DFT results

Q: What does rev-vdW-DF2 give for the surface dissociation step Ti(CH3)(NH3)Cl3* + * → Ti(CH3)(NH2)Cl3* + H* on N/Ti-terminated TiN(100)?
A: The N-H distance in the transition state (breaking bond) is 1.39 Å, the magnitude of the transition state's imaginary frequency (rigid slab) is 1428 cm-1, the net Bader charge on the adsorbate in the transition state is -0.70 e and the zero-point correction to the forward barrier is -0.16 eV.